Computed values

Task: estimate the harmonic transition-state theory on r2SCAN+rVV10//rev-vdW-DF2 result for BBB_ad → B2_ad + B_ad on RhSi(011) (MnP-type, Si-terminated, axes b < a < c) (remark: the same calculation in rev-vdW-DF2 missed its lab check on barriers).
Answer: log10 of the forward rate constant in s⁻¹ at 200 °C 2.2, log10 of the forward rate constant in s⁻¹ at 300 °C 4.0, log10 of the forward rate constant in s⁻¹ at 400 °C 5.3 and log10(k_rev/s⁻¹) at 300 °C, per site at unit coverages 10.6

Task: estimate the r2SCAN+rVV10 result for an m-Hf0.5Zr0.5O2 (010) slab in vacuum (P21/c, 6 cation layers) (alternating Hf/Zr layers, NH substituted for O at 1 site(s) per 27 Å² cell on each side) (remark: not checked against measurements).
Answer: average bond length of surface NH bridging 2 metal atoms 2.07 Å, mean net Bader charge of NH bridging 2 cations at the surface -1.15 e, mean cation–O bond length for 2-coordinate O at the surface 1.98 Å, Bader partial charge averaged over surface oxygen atoms bridging 2 cations -1.25 e, mean cation–O bond length for 4-coordinate O at the surface 2.22 Å and Bader partial charge averaged over surface oxygen atoms bridging 4 cations -1.38 e